Computed values

Within transition-state theory on r2SCAN+rVV10, the reaction Ru(PhEt)(Et-chd·H)* + H2 → Ru(Et-chd·H)(H2)* + PhEt (with further changes of bonds) on methylated amorphous SiO2 (a model of SiOCH), with 2.8 Si-CH3 and 1.4 OH per nm², carrying the product of O-H* + Ru(PhEt)(Et-chd) → O-Ru(PhEt)(Et-chd·H)* (1.45 nm² supercell, gas pressure 10 Pa) (remark: not checked against measurements; a structure isn't fully relaxed; one patch of a glass that a learned potential made; other bonds change too; the slab may have a lower form; with estimated vibrations) is found to have an E<sub>a</sub> for desorption of the gaseous product (Arrhenius, 250 °C) of 0.41 eV, a log10 of the product desorption prefactor in s⁻¹ (250 °C) of 16.8 and a log10 of the desorption rate constant of the gaseous product in s⁻¹ at 250 °C of 12.8.